formula	space group	theory	modulus of elasticity in shear [GPa]	Young's modulus [GPa]
ScZr₄N	C2/c	r2SCAN meta-GGA	54	138